{"formula": "Ga2SiTe", "sg": "I-42d", "xc": "GLLB-SC", "hole effective mass (harmonic mean over directions) [m_0]": 0.176}